r2SCAN+rVV10 predicts that SiMe3Cl adsorbed on α-cristobalite SiO2(101) with 4.9 Si-H per nm² (molecular adsorption, coverage 0.61 nm⁻²) has a deformation energy of the surface of 0.01 eV, an adsorbate preparation energy of 0.00 eV, an interaction energy (E_int) of the distorted fragments, adsorbate and surface of -0.35 eV and an E_c^nl contribution to E_ads of -0.24 eV.
HSE06 on r2SCAN+rVV10 geometries predicts that antipolar orthorhombic Pbca Hf0.5Zr0.5O2 with an uncompensated oxygen-vacancy concentration of 3.12% of O sites (on a (001) polar-phase template at -2% epitaxial strain, in its own energetically favored orientation, one Hf16Zr16O62 quasirandom configuration) (remark: not checked against measurements) has an energy above the polar Pca2_1 film of -43.3 meV per formula unit.